Calculated properties

compound, symmetry, case, method, result
alpha-quartz silica, -, "Hf–O defect pair (Hf(Si)–Oᵢ), charge 0, C1 symmetry, atom: the defect's O, with 1 O and 1 Hf as neighbours", HSE06 at r²SCAN's lattice, highest single-atom vibrational wavenumber with all other atoms frozen 689 1/cm
m-hafnium oxide, -, "Zr–N defect pair (Zr(Hf)–Nᵢ), charge +1, C1 symmetry, atom: the defect's N, with 2 O, 1 Zr and 1 Hf as neighbours", r2SCAN, highest single-atom vibrational wavenumber with all other atoms frozen 711 1/cm; Einstein wavenumber along the intermediate principal axis (all other atoms fixed) 582 1/cm; lowest vibrational wavenumber from the single-atom partial Hessian (all other atoms frozen) 511 1/cm
diamond cubic silicon, -, "C–Cl defect pair (C(Si)–Clᵢ), charge +1, C1 symmetry, atom: the defect's C, with 4 Si as neighbours", r2SCAN, highest single-atom vibrational wavenumber with all other atoms frozen 612 1/cm; Einstein wavenumber along the intermediate principal axis (all other atoms fixed) 546 1/cm; lowest vibrational wavenumber from the single-atom partial Hessian (all other atoms frozen) 534 1/cm
β-silicon nitride, "P6₃/m, no. 176", "P at the Si position (P(Si)), charge +1, Cs symmetry, atom: the defect's P, with 4 N as neighbours", PBEsol at r²SCAN's lattice, highest single-atom vibrational wavenumber with all other atoms frozen 633 1/cm